DFT results

* BeTe in F-43m, in shear on (111) along [1-10], other stresses relaxed: PBEsol true shear stress τ at γ = 42% 6.84 GPa
* vanadium disilicide (VSi2) in P6222, C40-type, sheared along [01-10] on the (0001) plane, remaining stresses relaxed to zero: r2SCAN true shear stress τ at γ = 1.4% 2.05 GPa, true shear stress τ at γ = 3.5% 5.10 GPa, true shear stress τ at γ = 7% 10.1 GPa, true shear stress τ at γ = 10.5% 14.9 GPa, true shear stress τ at γ = 14% 19.3 GPa, true shear stress τ at γ = 17.5% 22.7 GPa
* zinc monoxide (ZnO) in P63mc, wurtzite-type, shear along [1-100] on (0001) superimposed on a constant 4 GPa hydrostatic pressure, other stresses relaxed, stress and strain excluding the hydrostatic preload: RPBE true shear stress τ at γ = 1.4% 0.49 GPa, true shear stress τ at γ = 3.5% 1.22 GPa, true shear stress τ at γ = 7% 2.40 GPa, true shear stress τ at γ = 10.5% 3.51 GPa, true shear stress τ at γ = 14% 4.52 GPa, true shear stress τ at γ = 17.5% 5.41 GPa
* ruthenia (RuO2) in P42/mnm, rutile-type lattice, shear plane (110), shear direction [001], with relaxation of all other stresses: PBEsol true shear stress τ at γ = 21% 23.3 GPa, true shear stress τ at γ = 24.5% 26.4 GPa
* carborundum (SiC) in F-43m, shear plane (001), shear direction [100], remaining stresses zero: r2SCAN true shear stress τ at γ = 1.4% 3.69 GPa, true shear stress τ at γ = 3.5% 9.17 GPa, true shear stress τ at γ = 7% 18.2 GPa, true shear stress τ at γ = 10.5% 26.9 GPa, true shear stress τ at γ = 14% 35.1 GPa, true shear stress τ at γ = 17.5% 42.7 GPa
* moly disilicide (MoSi2) in P6222, C40-type, sheared along [1-100] on the (11-21) plane, remaining stresses relaxed to zero: r2SCAN (remark: treated as a metal, though r2SCAN gives it a small gap) true shear stress τ at γ = 21% 24.4 GPa, true shear stress τ at γ = 22.8% 23.9 GPa, true shear stress τ at γ = 24.5% 22.8 GPa
* silicon(IV) oxide (SiO2) in P41212, low cristobalite, (010)[100] shear, all other stress components relaxed: RPBE true shear stress τ at γ = 21% 5.57 GPa, true shear stress τ at γ = 24.5% 6.46 GPa, true shear stress τ at γ = 28% 7.34 GPa, true shear stress τ at γ = 31.5% 8.25 GPa, true shear stress τ at γ = 35% 9.21 GPa, true shear stress τ at γ = 38.5% 10.2 GPa
* nickel disilicide (NiSi2) in Fm-3m, fluorite structure, (111)[11-2] shear, other stress components relaxed: RPBE true shear stress τ at γ = 21% 9.57 GPa, true shear stress τ at γ = 23.9% 10.8 GPa, true shear stress τ at γ = 24.5% 10.9 GPa, true shear stress τ at γ = 25.4% 10.7 GPa, true shear stress τ at γ = 26.2% 10.2 GPa, true shear stress τ at γ = 28% 8.83 GPa